Simulation summary

Compound & Symmetry & Case & Theory & Shortest fluorine-silicon distance [Å] & Shortest fluorine-cobalt distance [Å] & d(F–nearest ideal Si site) [Å] & Site-to-site distance d for the F jump [Å] \\
\hline
CoSi2 & Fm-3m, No. 225 & interstitial F (F_{i}) diffusion, at the highest saddle for diffusion in three dimensions, F next to 1 Si and 1 Co & r²SCAN & 1.70 & 1.91 & 1.17 & 1.51 \\